Calculated properties

compound & system & theory & contribution of strontium 5s atomic orbitals to the molecular orbital holding the excess electron in the relaxed anion [%] & portion of the geometry-optimised anion's extra-electron orbital falling outside the shells occupied in the free atoms [%] & root-mean-square radius of the excess electron's orbital at the optimized anion geometry [Å] \\
\hline
gaseous SrBr2 & name: strontium dibromide & ωB97M-V//ωB97X-D3(BJ) & 69 & 24 & 2.9 \\